DFT results

According to BLYP, the (010) facet of MgV₂O₆ (C2/m) (3.5 Å thick film) has a CBM depth below vacuum of 4.68 eV.

According to DFT (LDA), the (11-20) facet of ordered Sn₀.₅Ge₀.₅S₀.₅Te₀.₅ (R3m) (4.1 Å thick film) has a CBM depth below vacuum of 4.07 eV.